crystal & symmetry & case & theory & remark & result \\
\hline
As$_{2}$Te$_{2}$Se & Immm, #71 & - & DFT-r2SCAN & - & near-Fermi-level density of states (DOS, window half-width ≈ 0.2 eV) 0.444 states/eV per atom \\
MAX-phase niobium gallium carbide & - & (0001) biaxial strain, ε = +1.5% & HISS & - & near-Fermi-level density of states (DOS, window half-width ≈ 0.2 eV) 0.335 states/eV per atom; total energy per atom referenced to zero strain 5.501 meV/atom; average of the two in-plane principal stresses (tension taken as positive) 3.753 GPa \\
MoRuP & P-62m & - & WC & doubtful: the average over energy may be far from the value at the Fermi level itself, and can even change the other way & near-Fermi-level density of states (DOS, window half-width ≈ 0.2 eV) 0.942 states/eV per atom \\
P$_{4}$Te$_{3}$ & R$\bar{3}$m, #166 & at 1.5 gigapascals & rVV10 & - & near-Fermi-level density of states (DOS, window half-width ≈ 0.2 eV) 0.130 states/eV per atom \\
Ga$_{3}$Fe$_{2}$ & P$\bar{3}$m1, #164 & - & DFT-PBEsol & - & near-Fermi-level density of states (DOS, window half-width ≈ 0.2 eV) 0.667 states/eV per atom; spin polarization near E$_{F}$ -57.65 %; G$_{VRH}$ 61.98 GPa; Hill Young's modulus E$_{H}$ 159.2 GPa; single-crystal elastic constant C11 206.4 GPa; single-crystal elastic constant C12 107.0 GPa \\
ZrLaBa$_{2}$O$_{6}$ & C2/m, #12 & - & DFT-PBEsol & - & near-Fermi-level density of states (DOS, window half-width ≈ 0.2 eV) 0.972 states/eV per atom; G$_{VRH}$ 42.71 GPa; Hill Young's modulus E$_{H}$ 113.5 GPa; isotropic Poisson ratio (VRH) 0.328; aggregate compressional wave velocity V$_{P}$ 5.239 km s⁻¹; transverse elastic wave velocity in the polycrystal 2.650 km s⁻¹ \\
MgZr$_{4}$Sc & Cmmm, #65 & - & WC & - & near-Fermi-level density of states (DOS, window half-width ≈ 0.2 eV) 1.340 states/eV per atom \\
TiTaSi4 & F222 & - & HSE12s & - & near-Fermi-level density of states (DOS, window half-width ≈ 0.2 eV) 0.210 states/eV per atom \\
AuPtTi & P4/nmm, #129 & - & DFT-PBEsol & - & near-Fermi-level density of states (DOS, window half-width ≈ 0.2 eV) 0.426 states/eV per atom; G$_{VRH}$ 51.83 GPa; Hill Young's modulus E$_{H}$ 143.1 GPa; single-crystal elastic constant C11 226.7 GPa; single-crystal elastic constant C12 213.2 GPa; single-crystal elastic constant C13 148.5 GPa \\
NbTiZr$_{2}$Ge$_{2}$ & P$\bar{4}$m2, #115 & - & WC & - & near-Fermi-level density of states (DOS, window half-width ≈ 0.2 eV) 0.619 states/eV per atom \\
AlNb$_{2}$Zr & P4/mmm, #123 & - & optB88-vdW & - & near-Fermi-level density of states (DOS, window half-width ≈ 0.2 eV) 1.013 states/eV per atom \\
TiHfSe$_{2}$Te$_{2}$ & P2/m, #10 & -2% uniaxial deformation along [010] & r2SCAN+D3(BJ) & - & near-Fermi-level density of states (DOS, window half-width ≈ 0.2 eV) 0.217 states/eV per atom; total energy per atom referenced to zero strain 2.006 meV/atom; longitudinal stress in uniaxial tension (+) or compression (−) -1.475 GPa \\
LaSc2NC2 & P-3m1 & - & HISS & - & near-Fermi-level density of states (DOS, window half-width ≈ 0.2 eV) 0.551 states/eV per atom \\
SnIn$_{3}$ & Pm$\bar{3}$m, #221 & - & WC & doubtful & near-Fermi-level density of states (DOS, window half-width ≈ 0.2 eV) 0.432 states/eV per atom \\
Ni$_{3}$Mg$_{2}$Si Laves phase & - & - & DFT-r2SCAN & - & near-Fermi-level density of states (DOS, window half-width ≈ 0.2 eV) 0.368 states/eV per atom \\
W$_{2}$CSi & Pmn2$_{1}$, #31 & - & BLYP & - & near-Fermi-level density of states (DOS, window half-width ≈ 0.2 eV) 0.483 states/eV per atom \\
CuHf$_{4}$GeN$_{2}$ & P$\bar{6}$m2, #187 & - & WC & - & near-Fermi-level density of states (DOS, window half-width ≈ 0.2 eV) 0.365 states/eV per atom \\
La$_{2}$BaSe$_{3}$ & P$\bar{3}$m1, #164 & +3.6% shear, axes [11$\bar{2}$0] and [0001] & DFT-PBEsol & - & near-Fermi-level density of states (DOS, window half-width ≈ 0.2 eV) 0.468 states/eV per atom; total energy per atom referenced to zero strain 6.053 meV/atom; τ 1.844 GPa \\
Hf$_{4}$O & Pm$\bar{3}$m, #221 & - & DFT-r2SCAN & - & near-Fermi-level density of states (DOS, window half-width ≈ 0.2 eV) 0.645 states/eV per atom; free-carrier plasma energy averaged over all directions 4.576 eV; direction-averaged ρλ 11.94 10⁻¹⁶ Ω m² \\
NiYGe$_{2}$ & R$\bar{3}$m, #166 & - & r2SCAN+rVV10 & - & near-Fermi-level density of states (DOS, window half-width ≈ 0.2 eV) 0.294 states/eV per atom; ⟨v$_{F}$⟩ 6.499 10⁵ m/s; free-carrier plasma energy averaged over all directions 4.499 eV; ω$_{p}$ (basal plane) 4.445 eV; ω$_{p}$ ∥ c 4.603 eV; direction-averaged ρλ 17.61 10⁻¹⁶ Ω m² \\
Hf2W & C2/m & - & DFT-PBEsol & - & near-Fermi-level density of states (DOS, window half-width ≈ 0.2 eV) 1.228 states/eV per atom; G$_{VRH}$ 60.04 GPa; Hill Young's modulus E$_{H}$ 158.2 GPa; isotropic Poisson ratio (VRH) 0.317; aggregate compressional wave velocity V$_{P}$ 3.799 km s⁻¹; transverse elastic wave velocity in the polycrystal 1.965 km s⁻¹ \\
WBaAs$_{3}$ & C2/m, #12 & at 4.5 gigapascals & r2SCAN+SOC & - & near-Fermi-level density of states (DOS, window half-width ≈ 0.2 eV) 0.316 states/eV per atom \\
HfYGe & P4/nmm, #129 & - & DFT-r2SCAN & - & near-Fermi-level density of states (DOS, window half-width ≈ 0.2 eV) 0.657 states/eV per atom \\
molybdenum monophosphide (MoP) & Cmcm, #63 & - & optB88-vdW & - & near-Fermi-level density of states (DOS, window half-width ≈ 0.2 eV) 0.648 states/eV per atom; ⟨v$_{F}$⟩ 4.755 10⁵ m/s \\